Simulation summary

ruthenium in P63/mmc, atomic phosphorus adsorbed on the (0001) surface, P adsorbed at the A-type step (close-packed, square microfacet) of unreconstructed (01-19), steps alternating A/B, terraces 10.5 Å wide on average, 8.1 Å of step per P, coordinated to 2 Ru at the step foot, 2 at the step edge and 1 on the terrace by PBEsol (remark: converged only to about 0.04 eV) -> ΔΦ relative to the clean surface 0.06 eV
copper in Fm-3m, atomic silicon adsorbed on the (111) surface, vicinal (332) face without reconstruction, 11.7 Å terraces separated by close-packed B ledges (triangular microfacets), one silicon atom per 7.6 Å of ledge, Si sitting at the centre of the terrace and bonding to 3 of its Cu atoms by PBEsol (remark: converged only to about 0.04 eV) -> ΔΦ relative to the clean surface 0.05 eV
Rh in Fm-3m, solute Mn on the (111) surface, unreconstructed, with the B step (close-packed, with a triangular microfacet), on the vicinal (332) surface with terraces 12.3 Å wide, one Mn per 8.0 Å of step, with Mn as an adatom on the terrace, in an hcp hollow by PBEsol (remark: converged only to about 0.04 eV) -> ΔΦ relative to the clean surface -0.46 eV
titanium nitride in Fm-3m, atomic oxygen adsorbed on the (100) surface, unreconstructed vicinal (501) surface, steps along [010], terrace width 10.5 Å, one O per 8.4 Å of step length, O at a mid-terrace site coordinated to 1 terrace Ti by PBEsol (remark: converged only to about 0.04 eV) -> ΔΦ relative to the clean surface 1.08 eV